[DFT-r2SCAN] Mn3Fe2RuNi3Ga3 [Imm2]: formation energy = -0.22 eV atom⁻¹
[MACE-MPA-0 (machine-learned potential)] Sc3InO [Pmmm]: formation energy = -1.45 eV atom⁻¹
[mBEEF] Pb3Ge5 [Amm2] (remark: doubtful: it includes the strain energy of another functional's geometry): formation energy = 0.21 eV atom⁻¹
[DFT-r2SCAN] Ta2Mo3 [R-3m]: formation energy = -0.18 eV atom⁻¹
[DFT-PBEsol] Ni3PtAs8 [R-3]: formation energy = -0.34 eV atom⁻¹
[DFT-r2SCAN] Na2ZrCl6 [I4/m]: formation energy = -2.08 eV atom⁻¹ [observed: Na2ZrCl6 (P-3m1): formation enthalpy = -1835 kJ/mol (298 K)]
[DFT (LDA)] AgBa2TlI6 [R3] (remark: doubtful: it includes the strain energy of another functional's geometry): formation energy = -1.43 eV atom⁻¹
[PET-MAD-S 1.6 (machine-learned potential)] GeSi5C2 [R3m]: formation energy = 0.30 eV atom⁻¹
[vdW-DF-C09] Zr2TaNb5O12 [P1] (remark: doubtful: it includes the strain energy of another functional's geometry): formation energy = -2.96 eV atom⁻¹
[MS2] LiZrIrPb [F-43m]: formation energy = -0.56 eV atom⁻¹
[PET-OMAD-S+D3(BJ) (machine-learned potential)] Li2MgSnSe4 [P2/m]: formation energy = -0.96 eV atom⁻¹
[r²SCAN+rVV10] TiWTaC3 [P3m1]: formation energy = -0.60 eV atom⁻¹
[DFT-PBEsol] RbTlS [P3m1]: formation energy = -0.70 eV atom⁻¹
[DFT-r2SCAN] In2As [P6_3/mmc]: formation energy = 0.03 eV atom⁻¹
[DFT-HSE06] Ta2W2Co [I4/mmm] (remark: not the ground state): formation energy = -0.18 eV atom⁻¹
[DFT-PBEsol] MoAu5 [Cmmm] (remark: not the ground state): formation energy = 0.25 eV atom⁻¹